First-principles data

hexagonal TiMoN₂ (space group P6̄m2)
functional: DFT-r2SCAN
formation energy from the elements: -1.08 eV/atom

tetragonal Ge₃Si (space group P4̄m2)
functional: vdW-DF-cx
formation energy from the elements: 0.01 eV/atom

SrPbZrTiO6 (space group Pmm2)
functional: DFT-r2SCAN
remark: doubtful: it includes the strain energy of another functional's geometry
formation energy from the elements: -3.10 eV/atom

cubic FeSi (iron monosilicide) (space group Fm3̄m)
functional: DFT-r2SCAN
remark: not the ground state; doubtful
formation energy from the elements: 0.45 eV/atom
experiment: FeSi (FeSi type, P213): formation enthalpy -19.2 kcal/mol

La2Ag4CdGa (space group R-3m)
functional: DFT-PBE
formation energy from the elements: -0.28 eV/atom

tetragonal YTaAg₃Ga₃ (space group P4̄m2)
functional: DFT-PBEsol
formation energy from the elements: -0.14 eV/atom

trigonal Au₃Cu₅In₈ (space group P3̄m1)
functional: SevenNet-0 (machine-learned potential)
formation energy from the elements: -0.09 eV/atom

monoclinic Y₄AsO₄Cl (space group C2/m)
functional: RPBE
remark: doubtful: it includes the strain energy of another functional's geometry
formation energy from the elements: -2.91 eV/atom

tetragonal Ba₂LaTi₃O₈ (space group P4/mmm)
functional: DFT-PBEsol
remark: doubtful: it includes the strain energy of another functional's geometry
formation energy from the elements: -3.12 eV/atom

monoclinic Na₂CoO₂ (space group C2/c)
functional: PBE+U
formation energy from the elements: -1.45 eV/atom

tetragonal Pb₂SSe (space group P4/mmm)
functional: revPBE
formation energy from the elements: -0.64 eV/atom

tetragonal V₂Se₈I (space group I422)
functional: TPSS
remark: doubtful: it includes the strain energy of another functional's geometry
formation energy from the elements: -0.47 eV/atom

monoclinic Cu₅Zn₂O₇ (space group C2/m)
functional: DFT-PBEsol
formation energy from the elements: -0.69 eV/atom

anatase hafnia
functional: DFT-PBEsol
remark: doubtful: it includes the strain energy of another functional's geometry
formation energy from the elements: -3.52 eV/atom
experiment: HfO2 (phase not stated): formation enthalpy -1113.7 kJ/mol

orthorhombic Ta₃Nb₃Ga₄ (space group Amm2)
functional: DFT-r2SCAN
formation energy from the elements: -0.39 eV/atom

orthorhombic HfZrGe₂O₈ (space group C222)
functional: WC
remark: doubtful: it includes the strain energy of another functional's geometry
formation energy from the elements: -2.51 eV/atom

cubic Cd₂Sb₂O₇ (cadmium pyroantimonate) (space group Fd3̄m)
functional: DFT-PBEsol
formation energy from the elements: -1.44 eV/atom

NaLaSn2O6 (space group I-42m)
functional: DFT-PBEsol
formation energy from the elements: -2.17 eV/atom

cubic CsRbSbTlCl₆ (space group F4̄3m)
functional: DFT-PBEsol
formation energy from the elements: -1.40 eV/atom

monoclinic In₃AlSb₄ (space group Cm), ordered Cm structure with 42% unlike-atom pairs
functional: DFT-PBEsol
formation energy from the elements: -0.08 eV/atom

rhombohedral CSi₁₃ (space group R3)
functional: PET-OMAD-S (machine-learned potential)
formation energy from the elements: 0.04 eV/atom

rhombohedral Hf₄ZrC₅ (space group R3̄m)
functional: DFT-PBEsol
formation energy from the elements: -1.01 eV/atom

rhombohedral MgGeN₂ (magnesium germanium nitride) (space group R3m)
functional: PBE+D3
formation energy from the elements: -0.44 eV/atom

tetragonal SbHF₂ (space group P4/mmm)
functional: MS2
formation energy from the elements: -1.17 eV/atom